Q: What does DFT-r2SCAN give for LaPdGa2Si in I4mm?
A: The formation energy is -0.8 eV/atom.

Task: estimate the rSCAN result for L12 VPd3 (+0.5% isotropic strain within the (001) plane) (remark: doubtful: the cells may be in different spin or electronic states, so their differences needn't come from the stated change).
Answer: net magnetic moment 0.4 μB/atom

Task: estimate the DFT-r2SCAN result for LaTeO in Cmce (+1% isotropic strain within the (001) plane).
Answer: longest distance from O to its first shell of neighbours 2.530 Å and strain normal to the (001) plane -0.757 %

Q: What does DFT-r2SCAN give for Ga8P7As in Fmm2?
A: The volume is 21 Å³/atom.

Q: What does LMBJ give for K2PdF3Cl in Amm2 (remark: doubtful)?
A: The mean electron effective mass is 4.63 m_e.

Task: estimate the DFT-PBEsol result for PdNiF6 in R-3 (↑↑↓↓ spin order).
Answer: largest spin moment on one atom 1.503 μB and energy relative to the parallel start 9.977 meV per Ni atom

Q: What does DFT-PBEsol give for In4AlPBi4 in Imm2?
A: The calculated band gap is 0.0 eV.

Q: What does SevenNet-0 (machine-learned potential) give for CdSnO2 in Pmn2_1?
A: The formation energy is -1.0 eV/atom.

Task: estimate the SevenNet-l3i5 (machine-learned potential) result for MoCo2Al in Fm-3m.
Answer: lowest optical phonon at the zone centre (negative if imaginary) -137.3 cm⁻¹

Task: estimate the DFT-r2SCAN result for Co5Pt4 in I4/mmm.
Answer: volume 13 Å³/atom

Task: estimate the rVV10 result for C5F2BrI2N in P21/c.
Answer: hole mass (harmonic mean over directions) 2.657 m_e

Task: estimate the MACE-MPA-0 (machine-learned potential) result for Ta2MoMn in Fm-3m.
Answer: volume 16 Å³/atom